Zr2Co (I4/mcm, no. 140) / PBEsol+DMFT / largest lasting moment of a d shell in the paramagnet: 0.164 μB / largest instantaneous moment of a d shell: 1.443 μB / mass enhancement of the quasiparticles: 1.132
ScSnTe (P4/nmm), at 4 GPa / r2SCAN / volume: 24 Å³ per atom
AgPd (I41/amd, no. 141) / LDA (remark: doubtful) / mean Fermi velocity: 4.663 10⁵ m/s
CdZn3S4 (R3m, no. 160), at a pressure of 1.5 GPa / PBEsol (remark: without LO-TO splitting) / highest zone-center phonon frequency: 351 cm⁻¹
MgPdTe (F-43m, no. 216) / HSE06 / formation energy: -0.9 eV per atom
Co2RhNi3Cd6 (Immm, no. 71), with the lattice vectors of Co2RhNi3Zn6 / r2SCAN / lowest optical phonon at the zone centre (negative if imaginary): 66.77 cm⁻¹
NbNiPt (C2/c, no. 15) / N12 / density of states within about 0.4 eV of the Fermi level: 0.700 states/eV per atom / energy of mixing from NbPt2 and NbNi2 in the Immm structure: -16.11 meV/atom
Ga4PAsSb2 (Pmm2) / LDA (remark: without LO-TO splitting) / highest zone-center phonon frequency: 334 cm⁻¹
Ca2Pd3Au (R-3m, no. 166) / PBEsol / lowest optical phonon at the zone centre (negative if imaginary): 57.18 cm⁻¹
SiGe (P-6m2), +1% biaxial strain in the (0001) plane, other dimensions held / PBEsol / calculated band gap: 0.3 eV [experimental value: Si0.5Ge0.5 (alloy, amorphous): optical gap = 1.43 eV (film, hydrogenated a-Si,Ge:H, about 50 at.% Ge, magnetron sputtered, Tauc plot)]
ZrTi5Te4 (Cmmm) / r2SCAN+D3(BJ)-ATM / density of states within about 0.4 eV of the Fermi level: 0.688 states/eV per atom / energy of mixing from Zr3Te2 and Ti3Te2 in the I4/mmm structure: 21.37 meV/atom
PbHgS2 (P3m1) / r2SCAN / mean electron effective mass: 0.17 electron masses